With scalar-relativistic r²SCAN, we obtain for the isolated neutral Rb–La diatomic system (lowest unrestricted SCF solution located) (remark: spin-contaminated, so the true ground state's may differ) a difference between the numbers of majority- and minority-spin electrons at 1.3 Å of 4, a difference between the numbers of majority- and minority-spin electrons at 1.5 Å of 0.00, a difference between the numbers of majority- and minority-spin electrons at 1.6 Å of 0.00, a difference between the numbers of majority- and minority-spin electrons at 1.8 Å of 2, a difference between the numbers of majority- and minority-spin electrons at 2 Å of 2 and a difference between the numbers of majority- and minority-spin electrons at 3 Å of 2. With r²SCAN on r²SCAN+rVV10 geometries, we obtain for a C atom (bonded to 2 H, C and S) of intact adsorbed EtSH on bare RuAl(110) surface (θ = 1.00 nm⁻²) (remark: at best metastable, as a reacted form is lower) a net Bader charge of the carbon atom in the ground state of -0.10 e, a C Bader charge (core-hole state, incl. hole charge) of -1.07 e and an increase in the adsorbate's Bader electron population with the core hole (an overestimate of the charge transfer) of 0.69.